| Formula | Symmetry | System | Functional | Remark | Density of states N(E) averaged over approximately EF ± 0.2 eV [states/eV per atom] |
|---|---|---|---|---|---|
| Ni3Cu2La | P6/mmm | - | PBEsol | - | 0.584 |
| AlGa2LaSb4 | C2/m | in the InGa2AlSb4 lattice | PBEsol | - | 0.491 |
| ZnTaGe2 | P4/nmm | - | PBEsol | - | 0.452 |
| AuSr2O4 | I4/mmm | - | r2SCAN | doubtful | 0.073 |